ωB97M-V with measured sublimation enthalpies predicts that the reaction Ni(Me-amd)2(g) → Ni(s) + 1/2 C2H4(g) + 4 HCN(g) + 3 CH4(g) (Me-amd: N,N'-dimethylacetamidinate) (remark: this method missed its lab check) has a 298 K reaction enthalpy of 2.04 eV. r2SCAN predicts that an O atom (neighbours Ga at 1.92 Å (which has 4 O), Zn at 2.00 Å (4 O), Zn at 2.01 Å (4 O), Zn at 2.15 Å (4 O); 3.04 Å from the defect) at an O vacancy (charge 0; the missing O was bonded to 2 Ga and 1 Zn; nearest metals Ga at 1.7 Å, Zn at 1.9 Å, Ga at 2.9 Å, Ga at 3.0 Å and Ga at 3.6 Å) in amorphous ternary oxide containing gallium and zinc in a mole ratio of 1 to 1 (remark: not checked against measurements; a learned potential made the glass; includes a lasting rearrangement of the glass; with the core hole its sign may differ) has an initial-state contribution to the O 1s binding energy shift from the average over O atoms in the defect-free film of 0.60 eV and an initial-state contribution to the O 1s binding energy shift, referenced to the same atom with no defect present of 1.11 eV. transition-state theory with Eckart tunneling on PBE0-D3(BJ)//ωB97X-D3(BJ) predicts that the bimolecular gas-phase exchange WCl6 + GeH4 → WHCl5 + GeH3Cl (remark: not checked against measurements; part of the path wasn't followed, so the barrier may be higher) has a log10(k_∞/cm³ molecule⁻¹ s⁻¹) at 100 °C of -26.7, a log10(k_∞/cm³ molecule⁻¹ s⁻¹) at 200 °C of -23.7, a log10(k_∞/cm³ molecule⁻¹ s⁻¹) at 300 °C of -21.7 and a log10(k_∞/cm³ molecule⁻¹ s⁻¹) at 400 °C of -20.2. transition-state theory on rev-vdW-DF2//r2SCAN+rVV10 gives the etch step (*Ge)(*Si)(*SiH)GeH + H2O(g) → (*Ge)(*SiH)GeH(OH) + *SiH (H2O breaking the Ge-Si back bond) on Si0.5Ge0.5(100)-(2×1), with one H on each dimer atom (at the Ge that starts bonded to H at 1.54, Si at 2.40, Si at 2.46 and Ge at 2.44 Å, whose 2.40 Å bond breaks, 1.22 nm² cell) (remark: r2SCAN+rVV10 missed its lab check on barriers; one random arrangement of the alloy) a log base 10 of the number of barrier crossings per second per open site from the gas at 25 °C and 1 Torr of -22.9, a log base 10 of the number of barrier crossings per second per open site from the gas at 250 °C and 1 Torr of -12.1, a log base 10 of the number of barrier crossings per second per open site from the gas at 600 °C and 1 Torr of -6.2, a log10 of the rate constant in s⁻¹ for reaction from the adsorbed state at 25 °C of -16.8 and a log10 of the rate constant in s⁻¹ for reaction from the adsorbed state at 250 °C of -4.9. PBEsol on r2SCAN geometries predicts that the recoil ejection of Cl from the surface of rearranged form of amorphous InGaZnO4 with OH, then modified (added HCl: 3.4 per nm²) (kick along the outward normal to the Cl atom, which has 1 Cl-Zn bond to the surface and is outermost, 1.16 nm² cell at 0 K) (remark: not checked against measurements; a learned potential made the glass) has a frozen-geometry removal energy E_rem of neutral Cl of 4.54 eV. r2SCAN+rVV10 predicts that the etch step (*Si)2(*SiF)Si• + SF4(g) → (*Si)2(*SiF)SiF + SF3(g) (the dangling bond taking F from SF4) on fluorine-passivated Si(100)-2×1 surface with one fluorine atom on each dimer atom (computational cell spanning 1.18 nm² in the surface plane) (remark: its k-points omit Γ, so the gap may be too wide) has a highest occupied level of the slab relative to the vacuum level before reaction of -6.46 eV and a lowest unoccupied orbital energy of the initial slab on the absolute vacuum scale of -5.38 eV. RPBE predicts that a single Pt adatom on 0.25 ML S/Pt(111) (remark: not checked against measurements; the added element's arrangement is assumed) has a surface migration energy by the hopping mechanism, easiest direction of 0.358 eV. r2SCAN+rVV10 predicts that the reaction O-Ru(C5H5)* + H2O → O-Ru(OH)* + CpH (co-reactant's ligand exchange; following O-H* + RuCp2 → O-Ru(C5H5)* + CpH; the grafted Ru is bonded to one O and one OH of the surface) on α-cristobalite SiO2(101) with 4.9 single silanols per nm² (1.63 nm² cell) (remark: not checked against measurements; the product has a lower form) has a net reaction energy including product desorption, from separated reactants to separated products of 2.32 eV, a reaction energy ΔE, separated reactants → adsorbed products (before desorption) of -0.05 eV and an energy cost of desorbing the gaseous product from the surface of 2.36 eV. HSE06 gives F on O's site next to a vacancy of O in cubic Y2O3 (Ia-3) (charge 0, spin 1/2, about C1 symmetry, nucleus: Y with 5 O at 2.27 to 2.32 Å, 4.05 Å from the atom with the most spin) (remark: hardly checked against measurements for such a metal; the orbital term is left out, and may be large; the isotropic part lacks core polarization) a ⁸⁹Y Fermi contact coupling a_iso of -41.8 MHz and an anisotropic ⁸⁹Y hyperfine parameter b (A∥ = a + 2b) of -2.40 MHz. r2SCAN predicts that an O atom (bonded to 3 In; to 4 In without the defect; 3.35 Å from the defect) at interstitial H (charge -1; as a hydroxyl; nearest metals In at 2.6 Å, In at 2.6 Å, In at 3.0 Å, In at 3.0 Å and Ga at 3.2 Å) in amorphous ternary oxide containing indium and gallium in a mole ratio of 3 to 1 (remark: such values missed their lab check; a learned potential made the glass; it may ionize in a larger cell; metals trap two of the electrons, and in HSE06 such forms are almost never as stable as charge +1; includes a lasting rearrangement of the glass) has a ¹⁷O quadrupole coupling C_Q (eQV_zz/h) of 5.20 MHz and an EFG tensor asymmetry of 0.08. r2SCAN on HSE06 geometries predicts that Sr on Hf's site next to a vacancy of O in monoclinic HfO2 (P21/c) (charge +1, spin 1/2, on the O site with 3 Hf at a mean 2.08 Å, about C1 symmetry, nucleus: O with 2 Hf at 2.06 to 2.21 Å and 1 Sr at 2.34 Å, with the most spin) (remark: this charge is never the stable one) has a quadrupolar coupling constant χ of oxygen-17 of -11.1 MHz and an atomic spin population (Voronoi partitioning) of 0.628 electrons. r2SCAN with half a core hole gives an O atom (neighbours Ga at 1.80 Å (which has 4 O), In at 2.07 Å (5 O), In at 2.32 Å (5 O)) in amorphous In-Ga oxide (In:Ga = 2:1) (defect-free, quenched sample 3, 1 eV broadening, energy scale calibrated to ZnO's measured peak) (remark: not checked against measurements; a learned potential made the glass) a peak absorption cross section at the oxygen K edge (1st peak out of 3) of 0.81 Mb, a X-ray absorption cross-section σ at the 2nd of 3 O K-edge peaks of 1.03 Mb and an oxygen K-edge X-ray absorption cross section at peak 3 of 3 of 0.49 Mb. ωB97M-V//ωB97X-D3(BJ) predicts that the gas-phase dissociative ionization e⁻ + Co(vtms)(CO)(NO) → Co(vtms)(NO)⁺ + CO + 2 e⁻ (vtms: vinyltrimethylsilane) (remark: not checked against measurements; far from the other functionals; spin-contaminated; a ground state's spin is unsure) has a 0 K thermochemical limit for the reaction of 7.57 eV. LAK on r2SCAN geometries gives 4H-SiC (P63mc) with Bi on 0.781% of the C sites (3.8×10²⁰ cm⁻³) (periodic array of neutral dopants, site beside 4 Si (hexagonal), at the undoped r2SCAN lattice, site symmetry 3m, no spin-orbit coupling) (remark: not checked against measurements; another form is close in energy, and other methods may prefer it; its carriers are neither clearly free nor bound) a doping-induced shift of the lowest level of the split valence band edge (majority spin) of -0.063 eV, a spectral weight, lowest split VBM level (majority spin) of 78 %, an energy shift on doping of the second-lowest component of the split valence band maximum in the majority-spin channel of 0.594 eV and a majority-spin spectral weight of the second-lowest level of the split valence band edge of 14 %. r2SCAN+rVV10 gives CHF3/InP(110), clean surface (molecularly adsorbed at 0.68 per nm²) (remark: this method missed its lab check) an E_ads (negative for stable adsorption) of -0.36 eV. RPBE on r2SCAN+rVV10 geometries gives a shorted FeCAP made of (001)-oriented Pca21 Hf0.5Zr0.5O2 and W(110) electrodes (8 cation layers thick, ordered cation sublattice, bcc W matched to the film's in-plane cell, single-domain model with abrupt interfaces, polarization taken relative to cubic fluorite, Pt-substituted first electrode plane at the top interface, polarization pointing away from that interface) (remark: the same calculation in HSE06 missed its lab check; an electrode reconstructed) a conduction-band offset from the electrode Fermi level (P away from the interface) of 2.02 eV, a Φ_n (P pointing toward the interface) of 1.85 eV, a hole Schottky barrier height with polarization pointing away from the interface of 2.11 eV and a p-type Schottky barrier with polarisation pointing towards the interface of 2.28 eV. DD-PBE0 on HSE06 geometries gives N on the O site paired with Ti on the Mg site in B1 MgO (charge 0, spin 1/2, about C4v symmetry, nucleus: Mg with 5 O at 2.09 to 2.14 Å and 1 N at 2.12 Å, 2.91 Å from the atom with the most spin, mean of 4 alike) a magnesium-25 quadrupole coupling constant eQV_zz/h of -5.75 MHz and an atomic spin population (Voronoi partitioning) of 0.000 electrons. r2SCAN+rVV10 gives a shorted capacitor of polar (Pca21) Hf0.5Zr0.5O2 (001) on Ti-ended TiN(111) and under Nb-ended NbN(111) (8 cation planes thick, ordered alloy, rock-salt TiN and rock-salt NbN strained to fit the film, abrupt single-domain model, polarization counted from cubic fluorite, polarized away from the top interface, at the interface that the polarization points away from) (remark: not checked against measurements; an electrode reconstructed; the film became distorted at an interface) an area-normalised count of contacts from film hafnium to electrode niobium of 11.4 per nm², a shortest Hf(film)–Nb(electrode) distance of 2.98 Å and an avg. contact length, film Hf to electrode Nb of 3.40 Å. r2SCAN+rVV10 gives a single Cu adatom on monolayer 1T-HfSe2 (remark: this method missed its lab check on barriers; may depend on the cell and k-mesh) a surface migration energy by the hopping mechanism, easiest direction of 0.595 eV. PBE0-D3(BJ)/SMD//B3LYP-D4 predicts that the aqueous oxidation of the Cd-Se bond of Cd(OH)(H2O)2-SeH (a cluster model of CdSe) by Br2 (3 further explicit waters, etchant at 1 mol/L, multistep oxidation) (remark: this method missed its lab check; a structure keeps a stray imaginary mode; includes the metal's uptake of water; the metal may hold too few waters) has a Gibbs energy of the first intermediate relative to the separated reactants, with the bond whole and no new group other than water on the metal, 25 °C of -59.7 kJ/mol. r2SCAN gives Sn on the In site paired with a missing Ga atom in CuAu-I ordered In0.5Ga0.5As (P-4m2, no. 115) (In and Ga in alternate (001) planes (the real alloy is mostly random), charge -2, atom: As with 1 Ga at 2.47 Å, 1 Sn at 2.59 Å and 1 In at 2.62 Å, 2.3 Å from the defect) a QTAIM atomic charge of As in the ground state of -0.50 e and a change in As Bader charge relative to the perfect crystal of 0.19 e. r2SCAN+rVV10//rev-vdW-DF2 gives SiH3CH3* dissociation to CH3* and SiH3* on the Si-terminated TaSi2(10-12) surface at a precoverage of 17.7 Ta nm⁻² (1.53 nm² of surface per periodic cell) (remark: the same calculation in rev-vdW-DF2 missed its lab check on clean surfaces' barriers; it may split as it lands; the layer has a lower arrangement that the search missed; the barrier may be too high, as the path starts above the reactants' lowest state) a forward barrier E_a,fwd, referenced to the adsorbed reactant of 0.87 eV. transition-state theory on r2SCAN+rVV10 predicts that the reaction Si-O + CH3OH → Si-OCH3 + H-O of one molecule with one Si-O bond in porous OSG (SiCOH) network of composition Si27C18O45H54 with three Si atoms for every two methyl groups (attack on the Si of an SiO4 unit at one 1.61 Å bond chosen for a low saddle point, leaving O shared by 2 Si with a bridging angle of 148°) (remark: not checked against measurements; the glass is a bond-switching model; may be several orders of magnitude too high; no tunnelling or back reaction) has a log10(k/s⁻¹) at 25 °C, with the molecule already next to the bond of -5.4 and a lg r at 25 °C (reaction frequency r per bond in s⁻¹, gas uptake equilibrated at 1 bar) of -8.0. DD-r2SCAN gives C on N's site next to Ge on Si's site in beta-Si3N4 (P63/m) (in its lowest form at each charge) (remark: not checked against measurements) a V_rel (q = 0) of 7.8 Å^3.